Calculated properties

Task: estimate the r²SCAN result for NiBa₂Ge [R3m].
Answer: DOS within ~0.2 eV of E_F 0.777 states/eV per atom and average band velocity magnitude at E_F 2.638 10⁵ m/s

Q: What does r²SCAN give for a (001)-oriented Mo₃VNb surface [Cmcm] (thickness t = 8.8 Å)?
A: The DOS within ~0.2 eV of E_F is 0.713 states/eV per atom.

Q: What does LDA give for the (0001) surface of NiSnSb [R-3m] (14.1 Å film)?
A: The DOS within ~0.2 eV of E_F is 0.556 states/eV per atom.

Q: What does AM05 give for the (110) surface of AuAg5 [P4/mmm] (6.1 Å film)?
A: The DOS within ~0.2 eV of E_F is 0.302 states/eV per atom.

Task: estimate the BEEF-vdW result for a (110)-oriented CuAg₉ surface [P4/m] (thickness t = 9.0 Å).
Answer: DOS within ~0.2 eV of E_F 0.299 states/eV per atom

Task: estimate the HISS result for a (100)-oriented CdNaK₂F₆ surface [I4/m] (thickness t = 6.0 Å) (remark: doubtful: the average over energy may be far from the value at the Fermi level itself, and can even change the other way).
Answer: DOS within ~0.2 eV of E_F 0.910 states/eV per atom

Task: estimate the HSE06 result for a (112̄0)-oriented BiSnAu surface [P3m1] (thickness t = 6.3 Å).
Answer: DOS within ~0.2 eV of E_F 0.352 states/eV per atom

Q: What does LDA give for a (110)-oriented NiPt₄Fe₄ surface [I4/mmm] (thickness t = 11.4 Å)?
A: The DOS within ~0.2 eV of E_F is 1.067 states/eV per atom, the spin polarization ratio near the Fermi energy is -57.39 % and the highest spin magnetic moment among all atomic sites is 3.111 μ_B.

Q: What does HSE06 give for a (010) film of Au4AgSn (about 13 Å thick (on the ordered crystal's own axes), with Co for the outermost Au)?
A: The DOS within ~0.2 eV of E_F is 0.247 states/eV per atom, the spin polarization ratio near the Fermi energy is -10.76 % and the highest spin magnetic moment among all atomic sites is 2.019 μ_B.

Task: estimate the HSE06 result for a (010)-oriented In₂Mg surface [Cm] (thickness t = 8.4 Å) (remark: doubtful).
Answer: DOS within ~0.2 eV of E_F 0.353 states/eV per atom

Task: estimate the LDA result for the (110) surface of HfCu2 [I4/mmm] (4.6 Å film).
Answer: DOS within ~0.2 eV of E_F 0.526 states/eV per atom

Q: What does r2SCAN+SOC give for a (100)-oriented InPd₄Pt₂ surface [C2/m] (thickness t = 8.6 Å)?
A: The DOS within ~0.2 eV of E_F is 1.096 states/eV per atom.